Computed values

r2SCAN+rVV10 gives mixed H/Br-terminated Si(100)-(2×1), made from the one-H-per-dimer-atom surface by replacing 1.7 H per nm² with Br (periodic surface cell, 1.18 nm² in area) a number of severed backbonds in the slab cell of 0.0.
r2SCAN+rVV10 predicts that HF-exposed a-HfO2 (initially 6.7 OH/nm²), HF uptake 1.7 nm⁻² (periodic surface cell, 1.20 nm² in area) (remark: a rebuilt layer, which a real surface needn't reach; one patch of a glass that a learned potential made) has a number of severed backbonds in the slab cell of 3.